[PET-MAD-S 1.6 (machine-learned potential)] In6AlAs7 in I-4m2 (remark: without LO-TO splitting): highest phonon wavenumber at q = 0 (without LO–TO splitting) = 350 cm-1
[HSE06] CdLu2SiO6 in R-3: cell volume per atom = 11.5 Å^3/atom
[HSE06] Mg2GaSi in Amm2 (remark: doubtful: it includes the strain energy of another functional's geometry): formation enthalpy = -0.10 eV/atom
[WC] MgSc2O in R3m (remark: doubtful: it includes the strain energy of another functional's geometry): formation enthalpy = -1.52 eV/atom
[rVV10] SbS2 in C2/m, +1% biaxial strain in the (001) plane (remark: without LO-TO splitting): highest phonon wavenumber at q = 0 (without LO–TO splitting) = 440 cm-1
[r²SCAN+D3(BJ)] ordered ZnS0.4Te0.6 in R3m: direction-averaged hole mass mh (harmonic mean) = 0.280 m0
[r²SCAN+rVV10] CsKLi4AsP in Pmm2: calculated minimum vertical band gap = 1.091 eV
[r²SCAN-L] PTe in I4/mmm: calculated VBM–CBM gap = 0.00 eV
[r²SCAN+rVV10] Sr2ZrTiO6 in Pm: calculated minimum vertical band gap = 4.410 eV
[PET-OMat-S (machine-learned potential)] SrRhNi in Imma: cell volume per atom = 18.2 Å^3/atom
[PET-OMAD-S (machine-learned potential)] TaMoRu3Rh3 in P-6m2: elastic constant C44 = 127.7 GPa, Hill-averaged Poisson ratio = 0.286, aggregate compressional wave velocity VP = 5.955 km s⁻¹, polycrystalline shear wave velocity = 3.258 km s⁻¹, θD^el = 449.2 K
[HSE06+BSE] ringwoodite (magnesium orthosilicate), -1.2% biaxial strain in the (001) plane: 589 nm refractive index with excitonic contributions included = 1.760; vs measured: unstrained Mg2SiO4 (forsterite): refractive index = 1.67 (at 589 nm, single value for birefringent crystal)
[HSE06] ordered Au5Sn0.5Ge0.5 in P-1: calculated VBM–CBM gap = 0.00 eV
[r2SCAN] hafnium diantimonide (HfSb2) in I4/mcm (remark: doubtful): c-axis Drude plasma frequency = 1.520 eV, ρλ figure of merit for c-axis transport = 88.60 10⁻¹⁶ Ω m²
[PBEsol] CsScS2 in C2/c (remark: without LO-TO splitting): highest phonon wavenumber at q = 0 (without LO–TO splitting) = 416 cm-1
[HSE06+D3] TiTeHI in R3m (remark: without LO-TO splitting): highest phonon wavenumber at q = 0 (without LO–TO splitting) = 878 cm-1